First-principles data

| compound | space group | functional | result |
|---|---|---|---|
| tetragonal CaY₂Pt₃ | P4/mmm | r2SCAN | bare intraband plasma frequency ħω_p 6.26 eV; position of the lowest plasmon resonance 10.87 eV; plasmonic quality factor −ε1/ε2 at 633 nm 0.66; absorptance averaged over the solar spectrum in the opaque limit 37 %; visible light transmittance of a 10 nm film 41 %; width of the hyperbolic region 0.00 eV |
| tetragonal ZnGa₂Al | P4/mmm | r2SCAN | resistivity–mean free path product along the worst axis 6.29 ×10⁻¹⁶ Ω m² |
| C7H9NO | P21/c | r2SCAN+rVV10 | V/N 8.9 A^3/atom |
| trigonal Ba₃In₂WO₉ | P3̄m1 | r2SCAN | effective mass of electrons 2.40 m0 |
| monoclinic Ba₃ZrV₂O₉ | C2 | r2SCAN+U | rate of change of the band gap with pressure -47.5 meV/GPa; calculated band-gap deformation potential dE_g/d ln V 6.06 eV; relative change in magnetic moment per unit volumetric strain, (dM/M)/(dV/V) 0.69; bulk modulus of elasticity 127 GPa |
| ZnNiAl4O8 | R3m | r2SCAN+U | effective mass of electrons 17.00 m0 |
| Sr2Ni4InGe3 | P-4m2 | r2SCAN | number of 4s electrons per germanium atom in filled states 1.6; normalized first moment of the occupied Ge 4s projected density of states about EF -8.78 eV; number of 4p electrons per germanium atom in filled states 3.3; normalized first moment of the occupied Ge 4p projected density of states about EF -3.00 eV |
| orthorhombic Y₃MgPd₃ | Cmcm | r2SCAN | EFG Vzz (Mg) 2.59 ×10²¹ V/m²; Mg quadrupolar asymmetry parameter ηQ 0.17; magnitude of the Mg quadrupole coupling constant 12.5 MHz; highest zero-field quadrupole resonance frequency of the Mg nuclei 3.72 MHz |
| tetragonal BaLa₂MnS₅ | I4/mcm | r2SCAN shifted to the HSE06 gap | index of refraction at 589 nm for light polarized perpendicular to the c-axis 2.73; refractive index n in the crystallographic c direction at λ = 589 nm 2.77 |
| Na2(HPO3F)2·5H2O | C2/c | r2SCAN + SOC | energy separation of the spin-split valence bands 0.00 meV; linear spin-splitting coefficient for holes 0.00 eV Å; conduction-band spin splitting Δc 0.00 meV; conduction-band spin-splitting coefficient α 0.00 eV Å |
| monoclinic Rb₂K₃OsO₆ | C2/m | r2SCAN | EFG Vzz (Rb) 10.5 ×10²¹ V/m²; Rb quadrupolar asymmetry parameter ηQ 0.15; magnitude of the Rb quadrupole coupling constant 33.8 MHz; highest zero-field quadrupole resonance frequency of the Rb nuclei 17.0 MHz |
| defect chalcopyrite HgAl₂Te₄ | - | r2SCAN+rVV10 | single-crystal elastic constant C16 0.3 GPa |
| orthorhombic LaMgGa₂ | Pnma | r2SCAN | average QTAIM atomic volume of La 25.1 Å^3; average QTAIM atomic volume of Mg 8.2 Å^3; average QTAIM atomic volume of Ga 30.2 Å^3 |
| rhombohedral Ca₂P₂S₆ | R3̄ | r2SCAN+rVV10 | E_form -1.19 eV/atom |
| Nd2Co12P7 | P-6 | r2SCAN | non-4f contribution to the total magnetic moment 9.36 μB per formula unit; magnetization excluding 4f moments 0.42 T; Fermi-level spin polarization in percent (4f moments excluded) 76 |
| tetragonal Ca₂RhCu₃Ge₄ | P4̄m2 | r2SCAN | interband part of Im ε(ω) at a photon energy of 0.5 eV 56; interband part of Im ε(ω) at a photon energy of 0.75 eV 40; interband part of Im ε(ω) at a photon energy of 1 eV 36; interband part of Im ε(ω) at a photon energy of 1.25 eV 33; interband part of Im ε(ω) at a photon energy of 1.5 eV 20; interband part of Im ε(ω) at a photon energy of 2 eV 9.9 |
| orthorhombic ZrGeTe₃Se | Cmc2₁ | r2SCAN+rVV10 shifted to the HSE06 gap | RI (long-wavelength limit) 3.50; high-frequency relative permittivity 12.3; index of refraction at 589 nm 3.81; double refraction at long wavelengths 0.387; double refraction for 589 nm light 0.673; lowest photon energy with direct absorption coefficient α_dir ≥ 1 μm⁻¹ 1.14 eV |
| tetragonal Ta₅Sn₂Si | I4/mcm | r2SCAN | D(EF) 0.43 per eV per atom |
| cubic Ba₄AgZr₃O₁₂ | Im3̄m | r2SCAN | wavelength of the dip in R(λ) 530 nm; reflectance at the local minimum of the reflection spectrum 6 % |
| orthorhombic K₂PtSe₂ | Immm | r2SCAN + SOC | energy separation of the spin-split valence bands 0.00 meV; linear spin-splitting coefficient for holes 0.00 eV Å; conduction-band spin splitting Δc 0.00 meV; conduction-band spin-splitting coefficient α 0.00 eV Å |
| trigonal RbInThCl₆ | P3̄1c | r2SCAN+rVV10 shifted to the HSE06 gap | index of refraction at 589 nm for light polarized perpendicular to the c-axis 1.83; refractive index n in the crystallographic c direction at λ = 589 nm 1.78 |
| MgPd2Ga8 | C2/m | r2SCAN | bare intraband plasma frequency ħω_p 5.05 eV; minimum Drude plasma frequency over polarization directions 4.10 eV; position of the lowest plasmon resonance 13.50 eV; plasmonic quality factor −ε1/ε2 at 633 nm 0.46; absorptance averaged over the solar spectrum in the opaque limit 27 %; visible light transmittance of a 10 nm film 14 % |
| monoclinic Ca₃Ni₂In₃ | C2/m | r2SCAN | nearest-neighbour Ni–Ni distance 2.49 Å; closest Ni–In contact distance 2.56 Å; closest Ca–Ni contact distance 2.71 Å; closest Ca–In contact distance 3.21 Å |
| Sc3Ir | Pnma | r2SCAN | average QTAIM atomic volume of Sc 15.5 Å^3; average QTAIM atomic volume of Ir 39.1 Å^3 |